Calculated properties

DFT (r2SCAN) predicts that Nb15Co (space group Cmmm) (uniaxial strain ε = +1.6% along [010]) has a volume of 17.5 Å³/atom.

DFT (r2SCAN) predicts that K2HgSiTe4 (space group I-42m) has a volume of 33.8 Å³/atom.

r2SCAN+SOC predicts that TiRh7 (space group Fm-3m) ((110) plane strained biaxially by -2%) has a volume of 13.4 Å³/atom.

DFT-LDA gives PbSi5Ge6 (space group C222) a volume of 22.4 Å³/atom.